DFT results

When an O atom (neighbours Ga at 1.86 Å (which has 3 O), In at 2.12 Å (5 O), In at 2.19 Å (5 O); 3.13 Å from the defect) at an O vacancy (charge 0; the missing O was bonded to 1 In, 1 Ga and 2 Zn; nearest metals Ga at 1.5 Å, In at 1.9 Å, Zn at 2.4 Å, Zn at 2.5 Å and Zn at 3.6 Å) in low-density non-crystalline InGaZnO4 (mass density 5.24 g/cm³) (spectral broadening 1 eV, measured ZnO peak used as the energy calibration standard) is calculated with LAK with a full core hole on r2SCAN geometries (remark: not checked against measurements; a learned potential made the glass), the O K-edge σ_abs at peak 1 of 3 is 0.91 Mb, the O K-edge XAS peak cross-section (peak 2 of 3) is 0.60 Mb and the σ_peak (O K-edge XAS, peak 3 of 3) is 0.66 Mb.